r²SCAN run on Os/β-Ga2O3 (-201) interface finished: interfacial energy γ = 3.56 J m-2